First-principles data

We ran r²SCAN+U on V₂MnRb₂O₆Cl₂ (Iba2) and found that its rubidium 4p occupation number per atom is 6.0, its occupied Rb 4p band center relative to the valence band maximum is -9.37 eV, its manganese 3d occupation number per atom is 5.1, its occupied Mn 3d band center relative to the valence band maximum is -2.48 eV, its vanadium 3d occupation number per atom is 2.9 and its occupied V 3d band center relative to the valence band maximum is -4.16 eV.